{"compound": "Mg2Cd3S4Te (11-20) surface", "space_group": "R3m", "system": "4.2 Å thick", "method": "HSE", "computed band gap Eg [eV]": 3.28}
{"compound": "Zr2Co2Sn (100) surface", "space_group": "Cmmm", "system": "7.8 Å thick", "method": "HSE", "computed band gap Eg [eV]": 0.00}